Computed values

Zn₄Cu₂Sr₃ [C2/m] | r2SCAN meta-GGA | real relative permittivity (n² − k²) at 633 nm: -10 | imaginary permittivity ε″ at 633 nm: 11
Rh₂LaGeSi [I4mm] | r2SCAN meta-GGA | real relative permittivity (n² − k²) at 633 nm: 1.8 | imaginary permittivity ε″ at 633 nm: 16
Pd₃Hf [R-3m] | r2SCAN meta-GGA | real relative permittivity (n² − k²) at 633 nm: 20 | imaginary permittivity ε″ at 633 nm: 26
Hf2Ru3Al [P4/mmm] | r2SCAN meta-GGA | real relative permittivity (n² − k²) at 633 nm: 12 | imaginary permittivity ε″ at 633 nm: 16
BaPdSn4 [Cmcm] | r2SCAN meta-GGA | real relative permittivity (n² − k²) at 633 nm: -14 | imaginary permittivity ε″ at 633 nm: 20
CsN₂H₆Te [C2/c] | r²SCAN+rVV10 | real relative permittivity (n² − k²) at 633 nm: 2.8 | imaginary permittivity ε″ at 633 nm: 0.11
HfNi4B4 [P42/nmc] | r2SCAN meta-GGA | real relative permittivity (n² − k²) at 633 nm: 0.47 | imaginary permittivity ε″ at 633 nm: 23
RhNi₃La₂ [R-3m] | r2SCAN meta-GGA | real relative permittivity (n² − k²) at 633 nm: 1.6 | imaginary permittivity ε″ at 633 nm: 20
HoGa3 [P63/mmc] | r2SCAN meta-GGA | real relative permittivity (n² − k²) at 633 nm: -19 | imaginary permittivity ε″ at 633 nm: 38
Ag₄MgSc [Cmmm] | r2SCAN meta-GGA | real relative permittivity (n² − k²) at 633 nm: -2.3 | imaginary permittivity ε″ at 633 nm: 14
Co₃VTi₂ [P4/mmm] | r2SCAN meta-GGA | real relative permittivity (n² − k²) at 633 nm: 14 | imaginary permittivity ε″ at 633 nm: 21
ZnAg₃Sr₂ [Fmmm] | r2SCAN meta-GGA | real relative permittivity (n² − k²) at 633 nm: -10 | imaginary permittivity ε″ at 633 nm: 12